DFT results

Calculations on an O atom (bonded to 1 In and 2 Ga; 3.57 Å from the defect) at an O vacancy holding two H (charge +2; as one H on metal and a hydroxyl; the missing O was bonded to 2 In and 1 Ga; nearest metals Ga at 1.8 Å, In at 2.1 Å, In at 3.0 Å, Ga at 3.7 Å and Ga at 3.7 Å) in amorphous InGaZnO4 with LAK on r2SCAN geometries (remark: such values missed their lab check; a learned potential made the glass; the sign means little, as η is near 1) yield an oxygen-17 quadrupolar coupling C_Q of -3.28 MHz.